B-Nb2O5 (C2/c), Ga substituting for Nb, 1 in 8 by r2SCAN+rVV10 -> net spin moment of the cell 2 μB, largest spin moment on one atom 0.794 μB
AlN (No. 216), substitutional Co on the Al site, site fraction 1/27 by SCAN0 -> net spin moment of the cell 4 μB, largest spin moment on one atom 3.027 μB
monoclinic ZrO2 (No. 14), substitutional Lu on the Zr site, x_Lu = 25% by r²SCAN -> net spin moment of the cell 1 μB, largest spin moment on one atom 0.310 μB
hexagonal perovskite Ba5Nb4O15, substitutional P on the O site (site 3 of 3), site fraction 1/15 by DD-r2SCANH (remark: doubtful) -> net spin moment of the cell 0.500 μB, largest spin moment on one atom 0.203 μB
Cd3ZnTe4 (No. 121), substitutional Sb on the Cd site (site 1 of 2), site fraction 1/12 by HSE (remark: doubtful) -> net spin moment of the cell 0.250 μB, largest spin moment on one atom 0.100 μB
CsBeBr3 (No. 36), substitutional Te on the Br site (next to 2 Be), site fraction 1/18 by SCAN -> net spin moment of the cell 1 μB, largest spin moment on one atom 0.446 μB
PtNiC6N6 (No. 225), neutral N vacancy, 28-atom simulation cell by MGGAC -> net spin moment of the cell 4.994 μB, largest spin moment on one atom 1.732 μB
demicheleite-(Br) (BiSBr), substitutional Se on the Br site, site fraction 1/8 by DFT-LDA -> net spin moment of the cell 1 μB, largest spin moment on one atom 0.699 μB
HfSnO4 (Pmmm), neutral Hf vacancy (site 2 of 2), 24-atom cell by optB86b-vdW -> net spin moment of the cell 4 μB, largest spin moment on one atom 0.709 μB
ferroelectric LiNbO3, substitutional Zn on the Li site, site fraction 1/8 by HSE (remark: doubtful) -> net spin moment of the cell 0.500 μB, largest spin moment on one atom 0.062 μB
Ni2GeO4 (No. 227), substitutional Cl on the O site, site fraction 1/32 by r²SCAN -> net spin moment of the cell 31 μB, largest spin moment on one atom 1.679 μB
wakefieldite (YVO4), substitutional C on the O site, site fraction 1/24 by r2SCAN+rVV10 -> net spin moment of the cell 2 μB, largest spin moment on one atom 0.908 μB
Ruddlesden-Popper Ba2SnO4 (I4/mmm), V substituting for Sn, 1 in 5 by r2SCAN+D3(BJ)-ATM -> net spin moment of the cell 1 μB, largest spin moment on one atom 0.854 μB
MgZn3SeTe3 (No. 160), substitutional As on the Se site, site fraction 1/4 by MGGAC (remark: doubtful: the moment doesn't fit the electron count, so bands are partly filled on this k-mesh) -> net spin moment of the cell 0.601 μB, largest spin moment on one atom 0.086 μB
SrS2O6, Cl substituting for S in a sheet, 7.14% Cl by r²SCAN -> net spin moment of the cell 1 μB, largest spin moment on one atom 0.136 μB
CsH6AsC2Se2 (C2/c), Si substituting for As, 1 in 4 by optB88-vdW -> net spin moment of the cell 1 μB, largest spin moment on one atom 0.444 μB